aqueous equilibrium [MoO2(C2O4)(OH)(H2O)]⁻ ⇌ [MoO3(C2O4)]²⁻ + H2O + H⁺, ligand, in any protonation state: oxalate by r²SCAN-D4/SMD//B3LYP-D4 with no outer waters and a literature proton hydration energy (remark: the same calculation in ωB97M-V/SMD missed its lab check; the method's mean absolute error on like measurements is 4.0 log units) -> pKa (25 °C) 4.3
acid-base equilibrium [TiO(OH)$_3$]⁻ + H$_2$O ⇌ H⁺ + [TiO(OH)$_4$]²⁻ in water by ωB97M-V/SMD//B3LYP-D4 with 12 explicit outer waters plus a DLPNO-CCSD(T) correction found without them (remark: the same calculation in ωB97M-V/SMD missed its lab check; the method's mean absolute error on like measurements is 1.9 log units) -> pKa (25 °C) 10.1
reaction [Cu(C$_2$H$_8$N$_2$)(H$_2$O)$_3$]²⁺ ⇌ [Cu(C$_2$H$_8$N$_2$)(OH)(H$_2$O)$_2$]⁺ + H⁺ in aqueous solution, ligand, in any protonation state: ethylenediamine by PBE0-D3(BJ)/SMD//B3LYP-D4 with no outer waters and a literature proton hydration energy (remark: the same calculation in ωB97M-V/SMD missed its lab check; the method's mean absolute error on like measurements is 4.1 log units) -> pKa (25 °C) 8.4
aqueous-phase conversion of [Sn(OH)$_5$(H$_2$O)]⁻ to [Sn(OH)$_6$]²⁻ with release of H⁺ by DLPNO-CCSD(T)/CBS//B3LYP-D4 plus ωB97M-V/SMD solvation with no outer waters and a literature proton hydration energy (remark: the same calculation in ωB97M-V/SMD missed its lab check; the method's mean absolute error on like measurements is 4.4 log units) -> pKa (25 °C) 12.3